Computed values

Calculations on an N atom (in a molecule with no bond to the surface; bonded to 2 C and Si; accepting an H bond from O; one of 2 alike) of intact adsorbed SiMe2(NMe2)2 on a-SiO2 functionalized with OH at 4.1 groups/nm² (coverage 0.69 per nm²) with PBEsol ΔSCF on r²SCAN+rVV10 geometries (remark: not checked against measurements; one small patch, and a learned potential made the glass; the surface is metastable, as it has a lower form) yield a N 1s BE shift referenced to N attached to 2 C and one Si in BDMADMS vapor of 0.99 eV.
With r²SCAN ΔSCF on r²SCAN+rVV10 geometries, we obtain for an N atom (bonded to 2 H and C, and to Hf of the surface; donating 2 H bonds to F) of intact adsorbed aniline on fluorinated (-111) face of monoclinic-phase HfO2 carrying 18.3 fluorine atoms per square nanometer (coverage 0.76 per nm²) (remark: not checked against measurements; the surface is metastable, as it has a lower form; a bond of the surface opens) a N 1s core-electron binding energy shift ΔCEBE relative to N with 2 H and C as bonded neighbours in aniline vapour of 1.56 eV, an initial-state part of the N 1s shift (relative to N bonded to 2 H and C in gaseous aniline) of 3.00 eV and a final-state (screening) part of the N 1s shift (relative to N bonded to 2 H and C in gaseous aniline) of -1.44 eV.
With r²SCAN ΔSCF on r²SCAN+rVV10 geometries, we obtain for an N atom (bonded to 2 C and Hf; N-C 1.45 Å, N-Hf 2.05 Å; one of 2 alike) of intact adsorbed Hf(NMe2)4 on Ru(0001), with a full layer of H in fcc hollows (coverage 0.99 per nm²) (remark: not checked against measurements; partly dissociated, with a bond stretched by over 18%; a bond of the surface opens; the hole is probably overscreened in this small cell; a charge-transfer final state, so the main line may lie higher) a N 1s XPS chemical shift vs. N bonded to 2 C and Hf in tetrakis(dimethylamido)hafnium vapor with the work function of the adsorbate-free surface added of -0.35 eV and a final-state (screening) part of the N 1s shift (relative to N bonded to 2 C and Hf in gaseous Hf(NMe2)4, after adding the adsorbate-free surface's work function) of -1.65 eV.
With PBEsol ΔSCF on r²SCAN geometries, we obtain for a Tc atom occupying a Si lattice site (Tc(Si)) in β-Si3N4 (charge -1, atom: N with 2 Si at 1.66 to 1.67 Å and 1 Tc at 1.97 Å, 2.0 Å from the defect) (remark: such values missed their lab check) a N 1s core-level shift relative to the same site in the perfect crystal of -1.58 eV and a N 1s XPS chemical shift vs. the mean of all nitrogen sites in the defect-free crystal of -1.48 eV.
Calculations on an As atom occupying an Al lattice site (As(Al)) in wurtzite AlN (charge -2, atom: N with 3 Al at 1.84 to 1.88 Å and 1 As at 2.02 Å, 2.0 Å from the defect) with HSE06 ΔSCF on r²SCAN geometries (remark: such values missed their lab check) yield a ΔBE(N 1s) vs. defect-free bulk of -1.22 eV.
With PBEsol ΔSCF on r²SCAN geometries, we obtain for H in an interstitial position neighboring a N-on-O antisite (H(i)–N(O)) in sinoite (Si2N2O) (charge 0, atom: N with 1 H at 1.02 Å and 2 Si at 1.71 Å, part of the defect) (remark: such values missed their lab check) a ΔBE(N 1s) vs. defect-free bulk of 0.01 eV.
Calculations on an N atom (bonded to 2 H and C, and to Si of the surface; donating an H bond to Cl) of intact adsorbed BuNH2 on Si(100)-(2×1):Cl with Cl–Si–Si–Cl dimers (coverage 0.85 per nm²) with r²SCAN ΔSCF on r²SCAN+rVV10 geometries (remark: not checked against measurements) yield a core-level N 1s binding-energy shift (relative to N bonded to 2 H and C in gaseous BuNH2) of 1.46 eV, an initial-state part of the N 1s shift (relative to N bonded to 2 H and C in gaseous BuNH2) of 3.98 eV and a final-state (screening) part of the N 1s shift (relative to N bonded to 2 H and C in gaseous BuNH2) of -2.52 eV.